Simulation summary

- TlSbF6 (space group C2/m, No. 12), (100) face, 11.4 Å slab: HSE06 calculated band gap 5.25 eV
- Ag11CuSn3Sb (space group Pmm2, No. 25), Cd_Ag center (site 6 of 6), site fraction 1/22: HSE12s density of states within about 0.4 eV of the Fermi level 0.220 states/eV per atom
- Ge3Si6C (space group R3m, No. 160): r2SCAN (remark: without LO-TO splitting) top optical phonon 732 cm⁻¹
- SrHf2N3 (space group Immm), neutral Hf interstitial, 30-atom cell, from the pure elements: PET-OMat-S (machine-learned potential) defect formation energy 5.96 eV
- Y3AuZn2 (space group P-3m1, No. 164), (11-20) face, 10.0 Å slab: PBEsol density of states within about 0.2 eV of the Fermi level 0.780 states/eV per atom
- Hf3ZrRh2 (space group P4mm, No. 99), vanadium-for-Hf substitution (next to 5 Hf, 4 Rh and 4 Zr), site fraction 1/12: r2SCAN density of states within about 0.4 eV of the Fermi level 0.701 states/eV per atom
- NaGeBiTe3 (space group P3m1), (11-20) surface, 6.5 Å film: r2SCAN surface energy 0.39 J/m²
- Zr4RuOs3Fe4Sn4 (space group P-43m, No. 215): HSE06 volume 15.8 Å³ per atom
- MoReS3Te (space group Pmn21), sheet, 4 layers: vdW-DF-cx (remark: doubtful: the differences between the cells may be largely numerical noise or rounding) density of states within about 0.2 eV of the Fermi level 0.627 states/eV per atom
- HfTiGe (space group P-62m, No. 189), (10-10) face, 12.1 Å slab: r2SCAN density of states within about 0.2 eV of the Fermi level 0.858 states/eV per atom
- LaPtRhGe2 (space group P4/nmm), (100) surface, 8.5 Å film: MACE-MPA-0 (machine-learned potential) surface energy 1.04 J/m²
- Y4CTe2 (space group C2/m, No. 12), (001) face, 21.8 Å slab: r2SCAN surface energy 0.53 J/m²